First-principles data

AgPSe (Pnma) by GGA-PBEsol => atomic volume 22.0 Å³ per atom
Mg$_2$YGe$_2$ (I4/mmm) by GGA-PBEsol => E$_f$ -0.48 eV/atom
AgPtB (P-6m2), 2 + 2 superlattice by PET-OMat-S (machine-learned potential) => atomic volume 13.6 Å³ per atom
ordered Ga$_{0.5}$Al$_{0.5}$Se$_{0.5}$S$_{0.5}$, sheet, double layer, interlayer rotation 180°, Se–Se eclipsed across the interface by LDA => bilayer E$_{bind}$ per unit area 0.160 J m-2
Hf$_2$RhAu$_3$ (P4mm) by rMS-RPBEl => DOS within ~0.4 eV of E$_F$ 0.416 states/eV per atom
Ti3Te (Cmcm) by MS-B86bl => computed bandgap 0.00 eV
ordered PdAl$_{0.5}$Ga$_{0.5}$ (P4/mmm), superlattice with 3/3 periodicity by PET-OMat-S (machine-learned potential) => atomic volume 14.9 Å³ per atom
Sc2InS (P63/mmc) by r²SCAN => atomic volume 21.0 Å³ per atom
BaCa$_2$Zn$_2$CdIn (R3m), superlattice with 1/1 periodicity by rev-vdW-DF2 => DOS within ~0.4 eV of E$_F$ 0.655 states/eV per atom
MoWN4 (P-6m2), 1 + 1 superlattice by AK13 => directionally averaged hole effective mass (harmonic mean) 0.451 m_0
Sc$_2$GeTe (R$\bar{3}$m) by PET-OMat-S (machine-learned potential) => bulk modulus K 63 GPa
ordered Zr$_4$CuAs$_{0.5}$P$_{0.5}$ (P422), superlattice with 1/1 periodicity by MS-B86bl (remark: doubtful: it includes the strain energy of another functional's geometry) => E$_f$ -0.57 eV/atom